We ran r²SCAN+rVV10 with HSE06 band edges on lanthanum(111) bonded to calcium oxide (001) (rock salt type) and found that its n-type SBH is 1.14 eV.
We ran r²SCAN with HSE06 band edges on zirconium disilicide/gallium antimonide (001) (remark: this method failed a lab check: a barrier's change between two contacts on one III–V crystal; this method failed a lab check: a barrier's change between two nitrides or other such compounds on Si or Ge) and found that its n-type SBH is 0.369 eV and its p-type SBH is 0.169 eV.
When palladium monosilicide/AlGaAs₂(001) is calculated with r²SCAN with HSE06 band edges (remark: this method failed a lab check: a barrier's change between two contacts on one III–V crystal; this method failed a lab check: a barrier's change between two nitrides or other such compounds on Si or Ge), the n-type SBH is 1.03 eV and the p-type SBH is 0.713 eV.
When P21/c MoO2(010) on P4/nmm CaHI(001) is calculated with r²SCAN+rVV10 with HSE06 band edges (remark: this method failed a lab check: a barrier's change between two metals on one substrate), the n-type SBH is 3.41 eV and the p-type SBH is 0.500 eV.
We ran r²SCAN with HSE06 band edges on lanthanum/InGaP₂(001) (remark: this method failed a lab check: a barrier's change between two contacts on one III–V crystal; this method failed a lab check: a barrier's change between two nitrides or other such compounds on Si or Ge) and found that its n-type SBH is 0.164 eV and its p-type SBH is 1.57 eV.
We ran r²SCAN+rVV10 with HSE06 band edges on monolayer molybdenum diselenide contacted by tungsten(110) (remark: this method failed a lab check: a barrier's change between two contacts, against spectra) and found that its n-type SBH is 0.802 eV and its p-type SBH is 1.00 eV.
We ran r²SCAN with hybrid band edges on the gallium nitride–a-B₀.₉Hf₀.₁O₁.₅₅ interface (remark: a learned potential made the glass; this method failed a lab check: barrier for electrons) and found that its electron barrier from the semiconductor into the insulator is 4.37 eV.
When Fm-3m Ag(100) on Fm-3m CaS(100) is calculated with r²SCAN+rVV10 with HSE06 band edges (remark: this method failed a lab check: a barrier's change between two metals on one substrate), the n-type SBH is 1.11 eV and the p-type SBH is 2.28 eV.
We ran r²SCAN+rVV10 with HSE06 band edges on a film of cubic palladium diarsenide (100) on tetragonal lanthanum oxyfluoride (100) (remark: this method failed a lab check: a barrier's change between two metals on one substrate) and found that its n-type SBH is 3.62 eV and its p-type SBH is 2.77 eV.
We ran r²SCAN+rVV10 with HSE06 band edges on a film of cubic TiRu(110) on cubic gallium phosphide (110) (remark: this method failed a lab check: a barrier's change between two metals on one substrate) and found that its n-type SBH is 1.03 eV and its p-type SBH is 1.18 eV.
We ran r²SCAN with hybrid band edges on the 4H-SiC–a-Hf₀.₉Mg₀.₁O₁.₁₆N₀.₅ interface (remark: a learned potential made the glass; this method failed a lab check: barrier for electrons) and found that its electron barrier from the semiconductor into the insulator is 0.0930 eV.
When a film of cubic aluminum(111) on orthorhombic BaCu₂Se₂(001) is calculated with r²SCAN+rVV10 with HSE06 band edges (remark: this method failed a lab check: a barrier's change between two metals on one substrate), the n-type SBH is 1.05 eV and the p-type SBH is 0.639 eV.
When a film of hexagonal rhodium monotelluride (101̄0) on tetragonal AlGaAs₂(100) [zincblende (110)] is calculated with r²SCAN+rVV10 with HSE06 band edges (remark: this method failed a lab check: a barrier's change between two metals on one substrate), the n-type SBH is 0.917 eV and the p-type SBH is 0.833 eV.
We ran r²SCAN+rVV10 with HSE06 band edges on a film of orthorhombic Ru₂Si(001) on gallium selenide (0001) [P6₃/mmc] (remark: this method failed a lab check: a barrier's change between two metals on one substrate) and found that its n-type SBH is 0.493 eV and its p-type SBH is 1.30 eV.
When P-62m TaN(10-11) on P4/nmm SnO(001) is calculated with r²SCAN+rVV10 with HSE06 band edges (remark: this method failed a lab check: a barrier's change between two metals on one substrate), the n-type SBH is -0.309 eV and the p-type SBH is 0.551 eV.
We ran r²SCAN+rVV10 with HSE06 band edges on I4/m Ti5Se4(100) on F-43m GaAs(110) (remark: this method failed a lab check: a barrier's change between two metals on one substrate) and found that its n-type SBH is 0.766 eV and its p-type SBH is 0.540 eV.
We ran r²SCAN+rVV10 with HSE06 band edges on a film of cubic gold(100) on tetragonal Cu₂ZnSiTe₄(001) (remark: this method failed a lab check: a barrier's change between two metals on one substrate) and found that its n-type SBH is 0.523 eV and its p-type SBH is 0.355 eV.
When a film of orthorhombic titanium digermanide (010) on rhombohedral RbLaS₂(0001) is calculated with r²SCAN+rVV10 with HSE06 band edges (remark: this method failed a lab check: a barrier's change between two metals on one substrate), the n-type SBH is 3.08 eV and the p-type SBH is 0.352 eV.
We ran r²SCAN+rVV10 with HSE06 band edges on monolayer ZrNCl on Au(111) (remark: this method failed a lab check: a barrier's change between two contacts, against spectra) and found that its n-type SBH is 0.318 eV and its p-type SBH is 2.56 eV.
We ran r²SCAN+rVV10 with HSE06 band edges on a film of cubic potassium(111) on tetragonal gadolinium vanadate (100) (remark: this method failed a lab check: a barrier's change between two metals on one substrate; 4f levels left out) and found that its n-type SBH is 0.332 eV and its p-type SBH is 4.13 eV.
When a film of cubic YAg(111) on indium monoselenide (0001) [P6₃/mmc], lattice match 2 is calculated with r²SCAN+rVV10 with HSE06 band edges (remark: this method failed a lab check: a barrier's change between two metals on one substrate), the n-type SBH is 0.973 eV and the p-type SBH is 0.149 eV.
When a film of cubic platinum(111) on orthorhombic dicalcium germanide (001) is calculated with r²SCAN+rVV10 with HSE06 band edges (remark: this method failed a lab check: a barrier's change between two metals on one substrate), the n-type SBH is 0.702 eV and the p-type SBH is -0.00770 eV.
We ran r²SCAN+rVV10 with HSE06 band edges on Fm-3m Ag(111) on P21/c ZnAs2(100) (remark: this method failed a lab check: a barrier's change between two metals on one substrate) and found that its n-type SBH is 0.577 eV and its p-type SBH is 0.303 eV.
We ran r²SCAN+rVV10 with HSE06 band edges on molybdenum(110) bonded to indium oxide (110) (bixbyite structure) and found that its n-type SBH is -0.493 eV.